DFT results

Compound & Symmetry & Case & Functional & Remark & Result & measured \\
\hline
cadmium tin chloride CdSnCl$_{4}$ & C2/m & sheet, 2 layers & DFT (LDA) & - & ionization potential (IP) 7.01 eV & - \\
Al$_{3}$BN$_{4}$ & - & sheet & DFT-HSE06 & - & electron affinity χ 2.03 eV & - \\
cobalt copper silicide CoCuSi$_{4}$ & R-3m & - & DFT-PBE & - & incompressibility 135 GPa & - \\
tantalum niobium nitride TaNb$_{2}$N$_{3}$ & Amm2 & neutral nitrogen monovacancy ($\mathrm{V_{N}}$) (next to 2 Nb and 4 Ta), 30-atom cell, from the pure elements & DFT-PBE & doubtful: it includes the strain energy of another functional's geometry & defect formation enthalpy ΔH$_{f}$ 4.91 eV & - \\
Pt3Al & I4/mcm & Ge substituting for Al, 1 in 8 & PET-OMat-S (machine-learned potential) & - & substitution energy 1.52 eV & - \\
Ru-Rh-Co-Al compound RuRhCoAl$_{3}$ & Amm2 & (0 1 0) facet, 8.3 Å film & DFT-PBE & doubtful: it includes the strain energy of another functional's geometry & surface energy 2.35 J/m^2 & - \\
Ta & Im-3m & (110) surface, 11.6 Å film & MACE-MPA-0 (machine-learned potential) & - & surface energy 2.21 J/m^2 & Ta (bcc, Im-3m): mean surface energy 2.8 J/m² \\
Se3S5 & I4/mmm & - & PET-OMat-S (machine-learned potential) & doubtful: the cell and its end members may not have kept one structure & mixing energy relative to S and Se in the Cmmm structure 14.16 meV/atom & - \\